TiN(111), with a full layer of O in the places of the next N, and H on one O in three, reaction O-H* + TiCl4 → O-TiCl3* + HCl, 0.93 nm² cell, gas at 10 Pa; transition-state theory on rev-vdW-DF2//r²SCAN+rVV10 (remark: this method missed its lab check on sticking probabilities; a structure isn't fully relaxed); log10 of the net rate per site in s⁻¹, ignoring competing reactions (150 °C): 3.0; log10 of the net rate per site in s⁻¹, ignoring competing reactions (250 °C): 2.4; log10 of the net rate per site in s⁻¹, ignoring competing reactions (350 °C): 2.1; log10 of the net rate per site in s⁻¹, ignoring competing reactions (450 °C): 1.8
Al on In's site near the interface of amorphous HfO2 on amorphous In2O3, 0.3 Å into the amorphous In2O3 from interface 1; DFT (r2SCAN) (remark: one site in one model; shallow levels aren't counted); stable charge across the gap of amorphous In2O3: 0.00 e
Si(001)-(2×1) surface terminated with hydrogen except at the reaction site, band of the rock of SiH3 bonded to Si (2 modes per cell) at the reacting site after the step Si2H6(g) → Si2H5* + H* (at the two atoms of one dimer (bare Si and bare Si)), 2.4 nm² cell; r²SCAN+rVV10 (remark: not checked against measurements; this method's intensities are noisy on Si and Ge, and weak ones by twofold or more; the product may have lower forms); infrared intensity (per cell, field normal to the surface): 10 km/mol
rutile-structured TiO₂ with Lu-for-Ti and F-for-O substitutions (1 and 1, respectively, per 8-f.u. supercell), lowest arrangement found, stress-free, space group Imm2, the ideal rutile cell's axes a ≤ b; DFT (PBEsol) (remark: the same calculation in r2SCAN+rVV10 missed its lab check; undoped rutile TiO2 comes out much too soft); soft-mode frequency along a: 96 cm-1; soft-mode frequency along b: 96 cm-1; soft-mode frequency along c: 119 cm-1; soft-mode share of the ionic permittivity along a: 0.12; soft-mode share of the ionic permittivity along b: 0.12; soft-mode share of the ionic permittivity along c: 0.15
aqueous cleavage of the Si-Sb bond of SiH2(OH)-SbH2 (a cluster model of antimony-doped silicon) by HF2⁻, 3 further explicit waters, etchant at 1 mol/L, associative path; r²SCAN-D4/SMD//B3LYP-D4 (remark: this method missed its lab check); Gibbs energy of the reactant complex relative to the separated reactants (25 °C): 10.6 kJ/mol; Gibbs energy of the first intermediate relative to the separated reactants (adduct, 25 °C): 31.5 kJ/mol; Gibbs energy of the second intermediate relative to the separated reactants (with the bond broken and a new group on the center, 25 °C): 8.3 kJ/mol; Gibbs energy of the third transition state relative to the separated reactants (H transfer, 25 °C): 14.7 kJ/mol; Gibbs energy of the product complex relative to the separated reactants (25 °C): -71.4 kJ/mol
hexagonal gallium(III) nitride, lithium interstitial paired with lithium substituting for gallium, charge -1, Cs symmetry; DFT (r2SCAN) (remark: further local modes may be missing); bond length Li-N (the 2nd shortest at the defect): 1.901 Å; bond length Li-N (the shortest at the defect): 1.846 Å; net spin moment: 0 μB
superlattice of alternating (111) layers of perovskite SrTiO₃ and SrZrO₃, 1 and 3 cation planes in turn, stress-free; DFT (PBEsol) (remark: not checked against measurements); energy relative to 0.25 perovskite SrTiO3 + 0.75 perovskite SrZrO3: 56.6 meV per formula unit
LaF₃ (0001), ligand transfer F* + Hhfac → hfac* + HF, which hands hfac to a top La atom (originally bonded to 9 F), 1.33 nm² cell; rev-vdW-DF2//r²SCAN+rVV10 (remark: not checked against measurements; includes a rearrangement after desorption); desorption energy of the gaseous product: -0.06 eV
gaseous Me2C=CH2, name: isobutene; PBE0-D3(BJ)//ωB97X-D3(BJ); vertical ionization energy: 9.21 eV; adiabatic ionization energy: 8.83 eV
dissociation of aqueous [Nb(C₄H₄O₆)(OH)₃(H₂O)] into [NbO(C₄H₄O₆)(OH)₂]⁻, H⁺ and H₂O, ligand, in any protonation state: L-tartrate; PBE0-D3(BJ)/SMD//B3LYP-D4 with 12 explicit outer waters (remark: the same calculation in ωB97M-V/SMD missed its lab check; the method's mean absolute error on like measurements is 2.2 log units); pKa at 25 °C: 2.2
bare Rh(111) surface, O atom (bonded to S) of intact adsorbed SO2, coverage 1.01 per nm²; RPBE ΔSCF on r²SCAN+rVV10 geometries; core-level O 1s binding energy (from the Fermi level, calibrated to one measured line): 530.00 eV
one Co atom on free-standing pristine monolayer 1H-NbS2, where it lands; rev-vdW-DF2 (remark: the same calculation in r2SCAN+rVV10 missed its lab check); distance from the sheet's mid-plane: 1.76 Å